{"compound": "Sr2TeH2", "space_group": "I4/mmm", "method": "mBEEF", "calculated band gap E_g [eV]": 2.34}
{"compound": "Zr2TiGeO8", "space_group": "Cmmm", "system": "(010) surface, 10.0 Å film", "method": "HSE06", "calculated band gap E_g [eV]": 2.45}
{"compound": "KP(100) surface", "space_group": "P2_12_12_1", "system": "film thickness 9.0 Å", "method": "HSE06", "calculated band gap E_g [eV]": 0.40}
{"compound": "Sr4O3F2(010) surface", "space_group": "C2/m", "system": "film thickness 5.4 Å", "method": "LDA", "calculated band gap E_g [eV]": 1.61}
{"compound": "Mg3Zr4", "space_group": "P63/m", "method": "HSE06", "calculated band gap E_g [eV]": 0.00}
{"compound": "CaAgGe2(010) surface", "space_group": "P2_1/m", "system": "film thickness 8.5 Å", "method": "HSE06", "calculated band gap E_g [eV]": 0.00}
{"compound": "Hf2PtS3Se3", "space_group": "Cm", "method": "r2SCAN+rVV10", "calculated band gap E_g [eV]": 1.05}
{"compound": "Cs2VF4(001) surface", "space_group": "I4/mmm", "system": "film thickness 21.9 Å", "method": "PBEsol", "remark": "not the ground state; doubtful: the gap is so narrow that the bands may be crossed or inverted", "calculated band gap E_g [eV]": 0.04}
{"compound": "MnAl", "space_group": "Pm-3m", "method": "HSE06", "calculated band gap E_g [eV]": 0.00}
{"compound": "CeN", "space_group": "Fm-3m", "system": "(110) surface, 5.3 Å film", "method": "optPBE-vdW", "calculated band gap E_g [eV]": 0.00, "expt.": "bulk CeN (Fm-3m): band gap = 0 eV (a metal, no gap)"}
{"compound": "Zr2CoGa3", "system": "(10-10)-oriented slab, thickness ≈ 9 Å, indices referred to the ordered cell", "method": "PBEsol", "calculated band gap E_g [eV]": 0.00}
{"compound": "YAlSi2(10-11) surface", "space_group": "P-3m1", "system": "film thickness 10.1 Å", "method": "r2SCAN", "calculated band gap E_g [eV]": 0.00}
{"compound": "SrMn2F6", "space_group": "C2/m", "method": "HSEsol", "remark": "not the ground state", "calculated band gap E_g [eV]": 4.38}
{"compound": "Ti6O", "space_group": "Cmmm", "system": "(010) surface, 8.1 Å film", "method": "r2SCAN", "calculated band gap E_g [eV]": 0.00}
{"compound": "Sc2CoSi2(100) surface", "space_group": "P4/mbm", "system": "film thickness 9.1 Å", "method": "PBEsol", "calculated band gap E_g [eV]": 0.00}
{"compound": "InAl2P2As", "space_group": "Imm2", "method": "r2SCAN+SOC", "calculated band gap E_g [eV]": 1.66}
{"compound": "Ti3Ir2NiIn2Al", "space_group": "Amm2", "system": "(010) surface, 12.6 Å film", "method": "r2SCAN", "calculated band gap E_g [eV]": 0.00}
{"compound": "YTi2Rh2", "space_group": "I4/mmm", "system": "(100) surface, 6.3 Å film", "method": "HSE06", "calculated band gap E_g [eV]": 0.00}
{"compound": "InAlCl6", "space_group": "C2", "method": "HSE06+D3", "calculated band gap E_g [eV]": 5.30}
{"compound": "Sr3Bi2O", "space_group": "Cmcm", "method": "HSE06", "calculated band gap E_g [eV]": 0.00}
{"compound": "Zn4Al", "system": "(10-11)-oriented slab, ≈10-Å-thick layer, film plane {733} in the underlying cubic frame", "method": "r2SCAN", "calculated band gap E_g [eV]": 0.00}
{"compound": "BaHg2", "space_group": "Imma", "system": "(110) surface, 10.8 Å film", "method": "HSE06", "calculated band gap E_g [eV]": 0.00}
{"compound": "UHg2(11-20) surface", "space_group": "P6/mmm", "system": "film thickness 10.1 Å", "method": "HSE06", "calculated band gap E_g [eV]": 0.00}
{"compound": "V5Cr3", "space_group": "P4/mmm", "method": "HSE06", "calculated band gap E_g [eV]": 0.00}